Simulation summary

- Cr$_{2}$TeO$_{6}$ [P4$_{2}$/mnm], (001) facet, 4.6 Å thick film: PBEsol+DMFT maximum long-time d-shell magnetic moment in the paramagnetic phase 2.898 μB, max. instantaneous d moment 3.036 μB
- FeCo$_{2}$NiSe$_{6}$ [R3], Pt dopant on a Co site (Pt$_{\mathrm{Co}}$) (site 2 of 2), 1/6 substitution: PBEsol+DMFT maximum long-time d-shell magnetic moment in the paramagnetic phase 0.701 μB, max. instantaneous d moment 1.830 μB
- VMnCoSi [F-43m], (110) facet, 7.9 Å thick film: PBEsol+DMFT maximum long-time d-shell magnetic moment in the paramagnetic phase 0.642 μB, max. instantaneous d moment 2.061 μB, mass enhancement factor 1.504
- Ti$_{2}$VSi$_{2}$ [P4/mbm], (100) facet, 9.6 Å thick film: PBEsol+DMFT maximum long-time d-shell magnetic moment in the paramagnetic phase 1.198 μB, max. instantaneous d moment 2.264 μB, mass enhancement factor 1.586
- Fe$_{3}$CoNi$_{12}$ [P4/mmm], Cu dopant on a Ni site (Cu$_{\mathrm{Ni}}$) (site 1 of 5), doped with 8.33% copper: PBEsol+DMFT maximum long-time d-shell magnetic moment in the paramagnetic phase 2.571 μB, max. instantaneous d moment 2.762 μB
- VSnS$_{2}$Se$_{2}$ [P-3m1], Bi dopant on a Sn site (Bi$_{\mathrm{Sn}}$), 1/4 substitution: PBEsol+DMFT maximum long-time d-shell magnetic moment in the paramagnetic phase 0.931 μB, max. instantaneous d moment 1.985 μB
- Ca3SiO [Imma], Ti substituting for Ca (11-fold site), 8.33% Ti: PBEsol+DMFT maximum long-time d-shell magnetic moment in the paramagnetic phase 1.833 μB, max. instantaneous d moment 2.160 μB
- A15 Cr$_{3}$Ge, Al dopant on a Ge site (Al$_{\mathrm{Ge}}$), 1/8 substitution: PBEsol+DMFT maximum long-time d-shell magnetic moment in the paramagnetic phase 0.197 μB, max. instantaneous d moment 1.963 μB
- Ba$_{2}$YFe$_{3}$O$_{8}$ [P4/mmm]: PBEsol+DMFT (remark: not the ground state) maximum long-time d-shell magnetic moment in the paramagnetic phase 4.654 μB, max. instantaneous d moment 4.686 μB
- BaNiCu$_{2}$ [R-3m]: PBEsol+DMFT maximum long-time d-shell magnetic moment in the paramagnetic phase 0.115 μB, max. instantaneous d moment 0.940 μB
- CuP$_{2}$O$_{4}$H$_{4}$ [P2$_{1}$/c], neutral vacancy on the O sublattice (V$_{\mathrm{O}}$) (site 2 of 2), supercell size: 44 atoms: PBEsol+DMFT maximum long-time d-shell magnetic moment in the paramagnetic phase 0.905 μB, max. instantaneous d moment 0.961 μB
- CrGa$_{2}$AlO$_{6}$ [R3], neutral Al-on-Cr antisite defect (Al$_{\mathrm{Cr}}$), supercell size: 40 atoms: PBEsol+DMFT maximum long-time d-shell magnetic moment in the paramagnetic phase 2.942 μB, max. instantaneous d moment 3.072 μB
- Fe$_{5}$B$_{2}$ [Cmmm], (100) facet, 4.3 Å thick film: PBEsol+DMFT maximum long-time d-shell magnetic moment in the paramagnetic phase 2.716 μB, max. instantaneous d moment 2.878 μB
- Ca$_{2}$MnSnSe$_{4}$ [P2/m], neutral vacancy on the Se sublattice (V$_{\mathrm{Se}}$) (next to 3 Ca, 1 Mn and 2 Sn), supercell size: 32 atoms: PBEsol+DMFT maximum long-time d-shell magnetic moment in the paramagnetic phase 4.882 μB, max. instantaneous d moment 4.894 μB
- TiMnIrGe [F-43m]: PBEsol+DMFT maximum long-time d-shell magnetic moment in the paramagnetic phase 0.077 μB, max. instantaneous d moment 1.776 μB
- VAl$_{12}$ [Im-3], (001) facet, 11.3 Å thick film: PBEsol+DMFT maximum long-time d-shell magnetic moment in the paramagnetic phase 0.700 μB, max. instantaneous d moment 2.070 μB, mass enhancement factor 1.192
- V$_{4}$ZnC$_{2}$S [P-6m2], neutral Zn-on-C antisite defect (Zn$_{\mathrm{C}}$), supercell size: 32 atoms: PBEsol+DMFT maximum long-time d-shell magnetic moment in the paramagnetic phase 0.274 μB, max. instantaneous d moment 1.875 μB
- Hf$_{5}$TiCuTe$_{2}$ [Amm2]: PBEsol+DMFT maximum long-time d-shell magnetic moment in the paramagnetic phase 0.176 μB, max. instantaneous d moment 1.668 μB, mass enhancement factor 1.069
- CrRh2Sb [I4/mmm]: PBEsol+DMFT maximum long-time d-shell magnetic moment in the paramagnetic phase 3.775 μB, max. instantaneous d moment 3.956 μB
- Co$_{3}$Si [I4/mcm], Ga dopant on a Si site (Ga$_{\mathrm{Si}}$), 1/8 substitution: PBEsol+DMFT maximum long-time d-shell magnetic moment in the paramagnetic phase 0.416 μB, max. instantaneous d moment 1.472 μB
- Ti$_{2}$Mo$_{5}$ [R-3m], Pb dopant on a Mo site (Pb$_{\mathrm{Mo}}$) (site 2 of 3), 1/20 substitution: PBEsol+DMFT maximum long-time d-shell magnetic moment in the paramagnetic phase 0.130 μB, max. instantaneous d moment 1.767 μB
- MgCr$_{2}$Te$_{4}$ [I4$_{1}$/amd], Zn dopant on a Cr site (Zn$_{\mathrm{Cr}}$), 1/8 substitution: PBEsol+DMFT maximum long-time d-shell magnetic moment in the paramagnetic phase 3.360 μB, max. instantaneous d moment 3.561 μB
- Co$_{3}$Zn [P4/mmm], (110) facet, 5.3 Å thick film: PBEsol+DMFT maximum long-time d-shell magnetic moment in the paramagnetic phase 1.540 μB, max. instantaneous d moment 1.853 μB, mass enhancement factor 4.313
- Ni3Cu [R-3m], (11-20) surface, 3.7 Å film: PBEsol+DMFT maximum long-time d-shell magnetic moment in the paramagnetic phase 0.652 μB, max. instantaneous d moment 1.032 μB, mass enhancement factor 3.612
- Mn$_{4}$GaAl [Cmmm], (100) facet, 5.8 Å thick film: PBEsol+DMFT (remark: doubtful: the result may owe much to the strain of another method's geometry) maximum long-time d-shell magnetic moment in the paramagnetic phase 3.311 μB, max. instantaneous d moment 3.512 μB
- CrNiP [P-62m], neutral P vacancy (9-fold site), 27-atom cell: PBEsol+DMFT maximum long-time d-shell magnetic moment in the paramagnetic phase 3.019 μB, max. instantaneous d moment 3.375 μB
- NbSnS$_{2}$Se$_{2}$ [P-1]: PBEsol+DMFT maximum long-time d-shell magnetic moment in the paramagnetic phase 0.213 μB, max. instantaneous d moment 1.681 μB, mass enhancement factor 1.141
- IrCo$_{5}$Ni$_{4}$ [P3m1], Pd dopant on a Ni site (Pd$_{\mathrm{Ni}}$) (site 2 of 4), doped with 25% palladium: PBEsol+DMFT maximum long-time d-shell magnetic moment in the paramagnetic phase 0.882 μB, max. instantaneous d moment 1.652 μB
- W$_{2}$Cr$_{4}$GeSi [P4/mmm]: PBEsol+DMFT maximum long-time d-shell magnetic moment in the paramagnetic phase 0.586 μB, max. instantaneous d moment 2.015 μB, mass enhancement factor 1.549
- inverse Heusler Fe$_{2}$CoGe, Be dopant on a Co site (Be$_{\mathrm{Co}}$), 1/8 substitution: PBEsol+DMFT maximum long-time d-shell magnetic moment in the paramagnetic phase 2.488 μB, max. instantaneous d moment 2.703 μB
- Mn$_{5}$Ga$_{6}$ [Immm]: PBEsol+DMFT maximum long-time d-shell magnetic moment in the paramagnetic phase 2.994 μB, max. instantaneous d moment 3.276 μB
- rock-salt YN [Fm-3m], Ru dopant on an Y site (Ru$_{\mathrm{Y}}$), 1/16 substitution: PBEsol+DMFT maximum long-time d-shell magnetic moment in the paramagnetic phase 0.797 μB, max. instantaneous d moment 1.579 μB